Simulation summary

N12 predicts that the (001) surface of Hf5Ru6Sn (Immm) (13.6 Å film) has a work function φ of 4.10 eV. DFT (r2SCAN) predicts that the VMo2(010) surface (Cmcm) (13.0 Å film) has a work function φ of 4.57 eV. r2SCAN+rVV10 predicts that the LaRhNiSnSb(100) surface (P4/nmm) (8.8 Å film) has a work function φ of 4.05 eV. DFT (r2SCAN) predicts that the NbRhNi(100) surface (Amm2) (9.6 Å film) has a work function φ of 4.44 eV. rev-vdW-DF2 predicts that a (001)-oriented film of TaSn (about 11 Å thick, with Pb for the outermost Sn) has a work function φ of 4.19 eV. DFT (PBEsol) predicts that the HfZr2CN2(110) surface (I4/mmm) (9.1 Å film) has a work function φ of 2.59 eV. hybrid DFT (HSE06) gives a (001)-oriented film of TiMoAl4 (about 12 Å thick ({001} on the underlying tetragonal axes), with Cu for the outermost Ti) a work function φ of 4.63 eV. r2SCAN+SOC predicts that the (010) surface of MgIrP (P21/c) (5.2 Å film) has a work function φ of 4.48 eV. DFT (r2SCAN) gives a (110)-oriented film of IrIn2 (about 9 Å thick, with Sn for the outermost In) a work function φ of 4.54 eV. hybrid DFT (HSE06) gives the NbCoP(010) surface (Pnma) (5.4 Å film) a work function φ of 4.41 eV. DFT (r2SCAN) gives a P-on-Te substitution (P(Te)) (6-fold site) in a sheet of VTe5 (1 in 30) (remark: doubtful) a work function φ of 4.54 eV. hybrid DFT (HSE06) gives the CaFeSn3(100) surface (I4mm) (4.7 Å film) a work function φ of 4.14 eV. hybrid DFT (HSE06) gives the BaPdGa(001) surface (P213) (10.2 Å film) a work function φ of 2.78 eV. hybrid DFT (HSE06) predicts that the TiPt2(010) surface (Immm) (5.7 Å film) has a work function φ of 4.47 eV. DFT (r2SCAN) predicts that the Mg3IrAu2(110) surface (P4/mmm) (8.8 Å film) has a work function φ of 4.22 eV. hybrid DFT (HSE06) gives the (101) surface of Zr5Mo (P4/mmm) (9.5 Å film) a work function φ of 3.35 eV. vdW-DF3-opt1 predicts that the ScZrCoSi2(010) surface (C2/m) (7.7 Å film) has a work function φ of 4.30 eV. DFT (LDA) gives the (110) surface of ZrCuGa (F-43m) (8.4 Å film) a work function φ of 4.11 eV. DFT (r2SCAN) predicts that the Mo2CoNi2Si4(11-20) surface (P-3m1) (5.6 Å film) has a work function φ of 4.34 eV. DFT (PBEsol) gives a (110)-oriented film of MoIr (about 10 Å thick ({100} on the underlying cubic axes), with Cu for the outermost Ir) a work function φ of 4.25 eV. hybrid DFT (HSE06) predicts that the Hf2Mo3Ge4(100) surface (P21/c) (12.8 Å film) has a work function φ of 4.52 eV. DFT (PBEsol) predicts that the YbFe2Ge2(100) surface (I4/mmm) (3.9 Å film) has a work function φ of 4.18 eV. r2SCAN+SOC predicts that the AgAuS2(010) surface (C2/m) (5.4 Å film) has a work function φ of 5.43 eV. hybrid DFT (HSE06) gives the (11-20) surface of MoPd3 (R-3m) (8.2 Å film) a work function φ of 4.54 eV. DFT (PBEsol) gives the Y3Co2Sn3(010) surface (C2/m) (4.3 Å film) a work function φ of 4.14 eV. hybrid DFT (HSE06) predicts that the (110) surface of Ag4SbSe4 (C2/m) (11.0 Å film) has a work function φ of 5.77 eV. HSEsol predicts that the Hf3Pt2NiAl3(10-10) surface (P-62m) (18.3 Å film) has a work function φ of 4.17 eV. DFT (r2SCAN) predicts that a (010)-oriented film of Fe2Zr3Si4 (about 8 Å thick (on the ordered crystal's own axes), with Mn for the outermost Fe) (remark: doubtful) has a work function φ of 4.28 eV. DFT (LDA) gives the RuPdGa2(110) surface (Fm-3m) (10.7 Å film) a work function φ of 5.09 eV. DFT (r2SCAN) predicts that the (110) surface of Ti2TaSn (P4/mmm) (9.6 Å film) has a work function φ of 4.52 eV. PBEsol+D3(BJ) predicts that the (100) surface of Au5Ag (Cmmm) (12.4 Å film) has a work function φ of 4.90 eV. In experiments on Ag (Fm-3m), the work function is 4.64 eV. DFT (LDA) predicts that the (311) surface of Ag (Fm-3m) (7.3 Å film) has a work function φ of 4.67 eV.